{"compound": "molybdenum (Mo)", "space_group": "Im3̄m, #229", "system": "pair of substitutional Ru and Cl atoms on the Mo sublattice, 108-site supercell, r = 3.04 Å, lattice-site spacing 2.73 Å, no neighbours of the host in common", "method": "r²SCAN", "change in the relaxation volume on pairing [Å³]": -0.5, "largest displacement of a host atom [Å]": 0.07, "Bader charge of Ru [e]": -0.79, "shortest Ru-Mo distance [Å]": 2.66, "displacement of Ru off the lattice site [Å]": 0.06, "Bader charge of Cl [e]": -0.78}
{"compound": "copper (Cu)", "space_group": "Fm3̄m, #225", "system": "interstitial N paired with Ir substituting for Cu, separated by 4.07 Å, 1 host atom adjacent to both, 6 Cu around N, 108-site supercell", "method": "r²SCAN", "change in the relaxation volume on pairing [Å³]": -0.3, "largest displacement of a host atom [Å]": 0.16, "Bader charge of Ir [e]": -0.68, "shortest Ir-Cu distance [Å]": 2.52, "displacement of Ir off the lattice site [Å]": 0.04, "Bader charge of N [e]": -1.21}
{"compound": "Ru", "space_group": "P63/mmc", "system": "pair of off-center substitutional F atoms on Ru sites, 96-site cell, d = 2.22 Å (sites 2.65 Å apart), no host neighbours in common, CN(F–Ru) = 2 for each F", "method": "r²SCAN", "change in the relaxation volume on pairing [Å³]": -0.6, "largest displacement of a host atom [Å]": 0.07, "Bader charge of F [e]": -0.66, "shortest F-Ru distance (the lower of its 2 distinct values) [Å]": 2.06, "shortest F-Ru distance (the higher of its 2 distinct values) [Å]": 2.08, "displacement of F off the lattice site (the lower of its 2 distinct values) [Å]": 0.77}